Calculated properties

r2SCAN-D4//PBE0-D3(BJ) run on gas-phase reaction Ti(CH3)2Cp2 → TiCp2 + C2H6 (remark: the same calculation in ωB97M-V missed its lab check on main-group barriers; the products need a change of spin) finished: ΔH‡(298 K), single step = 161.5 kJ mol⁻¹
PW6B95-D3(BJ)//ωB97X-D3(BJ) run on the gas-phase oxidative addition MoI4 + HCl → MoHClI4 (remark: the same calculation in ωB97M-V missed its lab check on activation energies) finished: 298 K activation enthalpy for the singlet channel measured from the separated-reactant asymptote = 118.5 kJ mol⁻¹
ωB97M-V//PBE0-D3(BJ) run on gas-phase reaction B(OtBu)3 + H2O → B(OH)(OtBu)2 + tBuOH (remark: not checked against measurements; the barrier from the reactants' complex may be much higher) finished: Δ‡H (one step, 298 K, from separated reactants) = 92.2 kJ mol⁻¹, one-step Gibbs free energy barrier at 298 K and 1 bar relative to the separated reactants = 139 kJ mol⁻¹, one-step Gibbs free energy barrier at 500 K and 1 bar relative to the separated reactants = 170 kJ mol⁻¹, one-step Gibbs free energy barrier at 700 K and 1 bar relative to the separated reactants = 202 kJ mol⁻¹
CCSD(T)//PBE0-D3(BJ) run on gas-phase reaction SiMe3(NC4H8) + HF → SiMe3F + pyrrolidine, NC4H8: pyrrolidino (remark: not checked against measurements; the barrier from the reactants' complex may be much higher) finished: Δ‡H (one step, 298 K, from separated reactants) = 15.8 kJ mol⁻¹
PW6B95-D3(BJ)//ωB97X-D3(BJ) run on gas-phase reaction of Rh(CH2CHCH2)(CO)2 with HCl giving the oxidative-addition product RhH(CH2CHCH2)Cl(CO)2 (remark: the same calculation in ωB97M-V missed its lab check on activation energies) finished: 298 K activation enthalpy for the singlet channel measured from the separated-reactant asymptote = 59.5 kJ mol⁻¹
ωB97M-V//PBE0-D3(BJ) run on gas-phase reaction SiH3(NHMe) → SiH4 + HN=CH2 (remark: not checked against measurements) finished: one-step activation enthalpy at 298 K = 337.7 kJ mol⁻¹, Gibbs activation energy of the one-step reaction at 298 K and 1 bar = 343 kJ mol⁻¹, Gibbs activation energy of the one-step reaction at 500 K and 1 bar = 346 kJ mol⁻¹, Gibbs activation energy of the one-step reaction at 700 K and 1 bar = 348 kJ mol⁻¹
CCSD(T)//PBE0-D3(BJ) run on gas-phase reaction CuCp + H2O → Cu(OH) + CpH (remark: not checked against measurements; the saddle lies below the separated products; the barrier from the reactants' complex may be much higher) finished: Δ‡H (one step, 298 K, from separated reactants) = 12.5 kJ mol⁻¹
PBE0-D3(BJ) run on the gas-phase reaction Zn(OEt)2 → ZnH(OEt) + MeCHO (remark: not checked against measurements) finished: one-step activation enthalpy at 298 K = 139.9 kJ mol⁻¹, ΔS^‡ for one step at 298 K, 1 bar = -8 J/(mol K)
PBE0-D3(BJ) run on gas-phase reaction Co(MeCp)(cod) + NH3 → Co(NH2)(cod) + MeCpH, cod: 1,5-cyclooctadiene (remark: not checked against measurements; the products need a change of spin; the barrier from the reactants' complex may be much higher) finished: Δ‡H (one step, 298 K, from separated reactants) = 194.8 kJ mol⁻¹, ΔS^‡ of the elementary step at 298 K and 1 bar, vs. separated reactants = -137 J/(mol K)
PBE0-D3(BJ)//ωB97X-D3(BJ) run on gas-phase reaction of RhCl(CO) with CH4 giving the oxidative-addition product RhH(CH3)Cl(CO) (remark: the same calculation in ωB97M-V missed its lab check on activation energies) finished: activation enthalpy ΔH‡ at 298 K for the triplet pathway from isolated reactants = 112.7 kJ mol⁻¹
PBE0-D3(BJ) run on gas-phase reaction HfCp2Me2 + HF → HfCpMe2F + CpH (remark: not checked against measurements; the barrier from the reactants' complex may be much higher) finished: Δ‡H (one step, 298 K, from separated reactants) = 57.1 kJ mol⁻¹, ΔS^‡ of the elementary step at 298 K and 1 bar, vs. separated reactants = -131 J/(mol K)
r2SCAN+rVV10//PBE0-D3(BJ) run on the gas-phase reaction CH2CHCHCCCH2 → CH2CHCCCCH + H2 (remark: the same calculation in ωB97M-V missed its lab check on main-group barriers) finished: ΔH‡(298 K), single step = 327.6 kJ mol⁻¹
ωB97M(2)//PBE0-D3(BJ) run on the gas-phase reaction MoO2(acac)2 + H2 → MoO2H(acac) + Hacac, acac: acetylacetonato (remark: not checked against measurements) finished: Δ‡H (one step, 298 K, from separated reactants) = 150.0 kJ mol⁻¹
r2SCAN-D4//ωB97X-D3(BJ) run on the gas-phase ligand exchange SnCl4 + Si2H6 → SnHCl3 + SiH3SiH2Cl (remark: not checked against measurements) finished: 298 K activation enthalpy for the singlet channel measured from the separated-reactant asymptote = 112.7 kJ mol⁻¹
optB88-vdW//PBE0-D3(BJ) run on gas-phase reaction AlH2F → AlH + HF (remark: the same calculation in ωB97M-V missed its lab check on main-group barriers) finished: ΔH‡(298 K), single step = 304.0 kJ mol⁻¹
r2SCAN-D4//ωB97X-D3(BJ) run on gas-phase abstraction from MoOCl3 by CH3 to form MoOCl2 and CH3Cl (remark: the same calculation in ωB97M-V missed its lab check on activation energies) finished: activation enthalpy ΔH‡ at 298 K for the triplet pathway from isolated reactants = 13.5 kJ mol⁻¹
ωB97M-V//ωB97X-D3(BJ) run on the gas-phase protolysis WF6 + HCl → WClF5 + HF (remark: this method missed its lab check on activation energies; part of the path wasn't followed, so the barrier may be higher) finished: 298 K activation enthalpy for the singlet channel measured from the separated-reactant asymptote = 106.0 kJ mol⁻¹
PW6B95-D3(BJ)//ωB97X-D3(BJ) run on gas-phase protolysis Ru(C2H5)Cp(CO)2 + N2H4 → Ru(NH2NH)(C2H5)(CO)2 + CpH (remark: the same calculation in ωB97M-V missed its lab check on activation energies; the saddle lies below the separated products; part of the path wasn't followed, so the barrier may be higher) finished: 298 K activation enthalpy for the singlet channel measured from the separated-reactant asymptote = 106.4 kJ mol⁻¹
ωB97M-V//PBE0-D3(BJ) run on gas-phase reaction RhCl(CO)2 + H2 → RhH(CO)2 + HCl (remark: not checked against measurements; the saddle lies below the separated products; a lower saddle may have been missed; oxidative addition wasn't searched) finished: Δ‡H (one step, 298 K, from separated reactants) = 25.1 kJ mol⁻¹, one-step Gibbs free energy barrier at 298 K and 1 bar relative to the separated reactants = 57 kJ mol⁻¹, one-step Gibbs free energy barrier at 500 K and 1 bar relative to the separated reactants = 80 kJ mol⁻¹, one-step Gibbs free energy barrier at 700 K and 1 bar relative to the separated reactants = 103 kJ mol⁻¹
CCSD(T)//PBE0-D3(BJ) run on gas-phase reaction TiF4 + SiH4 → TiHF3 + SiH3F (remark: not checked against measurements) finished: Δ‡H (one step, 298 K, from separated reactants) = 104.9 kJ mol⁻¹
PW6B95-D3(BJ)//ωB97X-D3(BJ) run on the gas-phase reaction Ru(C2H5)Cp(CO) + Si(OH)3(Si(OH)3) → Ru(Si(OH)3)2(C2H5)Cp(CO), second reactant: a molecular model of an oxygen vacancy, which is an Si-Si bond; surface modeled: silica (remark: not checked against measurements) finished: 298 K activation enthalpy for the singlet channel measured from the separated-reactant asymptote = 58.5 kJ mol⁻¹
r2SCAN-D4//ωB97X-D3(BJ) run on gas-phase insertion pathway from SnCl4 + SiCl2 to Sn(SiCl3)Cl3 (remark: the same calculation in ωB97M-V missed its lab check on activation energies) finished: 298 K activation enthalpy for the singlet channel measured from the separated-reactant asymptote = -23.7 kJ mol⁻¹
CCSD(T)//PBE0-D3(BJ) run on the gas-phase reaction ZnH(hmds) → Zn + SiMe3(NHSiMe3), hmds: bis(trimethylsilyl)amido (remark: not checked against measurements) finished: one-step activation enthalpy at 298 K = 277.0 kJ mol⁻¹
ωB97M-V//PBE0-D3(BJ) run on gas-phase reaction ZrBr4 + NH3 → ZrBr3(NH2) + HBr (remark: not checked against measurements; the barrier from the reactants' complex may be much higher) finished: Δ‡H (one step, 298 K, from separated reactants) = 75.5 kJ mol⁻¹, one-step Gibbs free energy barrier at 298 K and 1 bar relative to the separated reactants = 114 kJ mol⁻¹, one-step Gibbs free energy barrier at 500 K and 1 bar relative to the separated reactants = 141 kJ mol⁻¹, one-step Gibbs free energy barrier at 700 K and 1 bar relative to the separated reactants = 167 kJ mol⁻¹
rev-vdW-DF2//PBE0-D3(BJ) run on the gas-phase reaction SiH3OCH3 → SiHOCH3 + H2 (remark: the same calculation in ωB97M-V missed its lab check on main-group barriers) finished: ΔH‡(298 K), single step = 231.9 kJ mol⁻¹
PW6B95-D3(BJ)//ωB97X-D3(BJ) run on gas-phase reaction ZrF4 + CH3OH → Zr(CH3O)F3 + HF (remark: the same calculation in ωB97M-V missed its lab check on activation energies; the saddle lies below the separated products) finished: 298 K activation enthalpy for the singlet channel measured from the separated-reactant asymptote = -1.9 kJ mol⁻¹
r2SCAN-D4//PBE0-D3(BJ) run on gas-phase reaction CF2CCHC(CF2)OH → CF2CCCCF2 + H2O (remark: the same calculation in ωB97M-V missed its lab check on main-group barriers) finished: ΔH‡(298 K), single step = 324.9 kJ mol⁻¹
r2SCAN-D4//ωB97X-D3(BJ) run on the gas-phase reaction MoO2Br2 + Si(NH2)(OSiH3)3 → MoO2(NHSi(OSiH3)3)Br + HBr, second reactant: a molecular model of an amino group on oxide; surface modeled: silicon oxynitride (remark: not checked against measurements; another of the model's groups binds in the highest saddle, which may lie too low) finished: 298 K activation enthalpy for the singlet channel measured from the separated-reactant asymptote = 37.7 kJ mol⁻¹
ωB97M-V//PBE0-D3(BJ) run on gas-phase reaction HfCl3(NHMe) → HfHCl3 + HN=CH2 (remark: not checked against measurements; the saddle lies below the separated products) finished: one-step activation enthalpy at 298 K = 184.4 kJ mol⁻¹, Gibbs activation energy of the one-step reaction at 298 K and 1 bar = 188 kJ mol⁻¹, Gibbs activation energy of the one-step reaction at 500 K and 1 bar = 190 kJ mol⁻¹, Gibbs activation energy of the one-step reaction at 700 K and 1 bar = 191 kJ mol⁻¹
ωB97M(2)//PBE0-D3(BJ) run on gas-phase reaction GaH2(nPr) → GaH + C3H8 (remark: not checked against measurements) finished: one-step activation enthalpy at 298 K = 235.0 kJ mol⁻¹
ωB97M(2)//ωB97M-V run on gas-phase reaction CoCp(CO)2 + NH3 → Co(NH2)(CO)2 + CpH (remark: not checked against measurements; the saddle lies below the separated products; the products need a change of spin; the barrier from the reactants' complex may be much higher) finished: Δ‡H (one step, 298 K, from separated reactants) = 224.4 kJ mol⁻¹
PW6B95-D3(BJ)//ωB97X-D3(BJ) run on gas-phase abstraction Ni(tmeda)Cl2 + H → Ni(CH3N(CH3)CH2CHN(CH3)CH3)Cl2 + H2, tmeda: tetramethylethylenediamine (remark: the same calculation in ωB97M-V missed its lab check on activation energies; spin-contaminated) finished: activation enthalpy ΔH‡ at 298 K for the doublet pathway from isolated reactants = 33.6 kJ mol⁻¹